DFT results

| Compound | Space group | Case | Functional | Remark | Highest zone-center phonon [cm⁻¹] |
|---|---|---|---|---|---|
| Hg₃PdGa₂Al₃ | P-62m | - | r2SCAN | without LO-TO splitting | 247 |
| CrPtGa | P3m1 | - | MACE-MPA-0 (machine-learned potential) | without LO-TO splitting | 216 |
| Be₂CuAlTe₄ | I-42m | - | PBEsol | without LO-TO splitting | 473 |
| RbZn4As3 | P4/mmm | +1% biaxial strain in the (001) plane | PBEsol | without LO-TO splitting | 223 |